DFT results

When orthorhombic Sr$_3$Zr$_2$SnO$_9$ (space group No. 65) is calculated with GGA-PBE, the V/N is 14 A^3/atom.
We ran GGA-PBE on tetragonal Zn$_3$STe$_2$ (space group No. 119) and found that its V/N is 26 A^3/atom.